DFT results

BiTlHg (space group P3m1, No. 156) / GGA-PBEsol / magnetic moment: 0.00 μB per atom
YLa3Sb2 (space group P-4m2, No. 115) / GGA-PBEsol / magnetic moment: 0.00 μB per atom
Ir4GeP (space group P4/mmm, No. 123) / r²SCAN / volume: 15.0 Å³ per atom
KIO3 (space group R3c) / r²SCAN / static dielectric constant: 9.2; vs experiment: KIO3 (P1): static permittivity 10 (293 K, at 100 kHz)
Hf2PoO6 (space group P-31m, No. 162) / r²SCAN (remark: without LO-TO splitting) / highest zone-center phonon: 684 cm⁻¹
BeZr2 (space group I4/mmm, No. 139) / GGA-PBE / density: 5.73 g/cm³ / energy above competing phases: 95 meV/atom / cohesive energy: 5.38 eV/atom / states at Fermi level: 0.90 per eV per atom
CuAgTl2S2 (space group Pccm, No. 49) / r²SCAN / density: 7.87 g/cm³ / cohesive energy: 3.10 eV/atom
Tc2Mo2LaSi2 (space group Cmmm, No. 65) / r²SCAN / density: 7.71 g/cm³ / energy above competing phases: 90 meV/atom / states at Fermi level: 0.54 per eV per atom
Ba8Ti3SiS16 (space group Pm) / an independent-particle absorption spectrum (r2SCAN, shifted to HSE06's gap) / birefringence at 589 nm: 0.071 / refractive index at 589 nm: 2.44 / calculated height of the onset of absorption above the band gap: 0.12 eV
PdLi3HF2 (space group R3m, No. 160) / r²SCAN / phonon-limited resistivity at 300 K: 39.5 μΩ cm
AgPd (space group P4/nmm, No. 129) / GGA-PBEsol / volume: 15.5 Å³ per atom
BePbB2O5 (space group P21/c, No. 14), temperature: 300 / Boltzmann equation in r2SCAN / mean lattice thermal conductivity at 300 K by the Boltzmann equation in r2SCAN: 2.80 W/(m K) / lattice thermal conductivity in r2SCAN at 300 K in the worst direction: 1.97 W/(m K) / ratio of the lattice thermal conductivity in r2SCAN at 300 K in the best direction to that in the worst: 1.9 / mean width of the phonons, as a share of their frequency, in r2SCAN at 300 K: 2.1 % / share of the lattice thermal conductivity that is tunnelling between modes at 300 K by the Boltzmann equation in r2SCAN: 14 %
IrSr2H4 (space group I4/mmm, No. 139) / r²SCAN / phonon-limited resistivity at 300 K: 24.3 μΩ cm
BiIn13Ba2Te2 (space group Cmcm, No. 63), wavelength: 633, thickness: 10 / r2SCAN+rVV10, for the best-conducting or the mean polarisation / energy of the lowest plasmon for the best-conducting or the mean polarisation: 11.21 eV
tI-Sn5ZnNa2 / r²SCAN / formation energy: -0.17 eV per atom
BaAgCuS2 (space group I-4m2) / r²SCAN / density: 5.89 g/cm³ / energy above competing phases: 92 meV/atom / cohesive energy: 3.96 eV/atom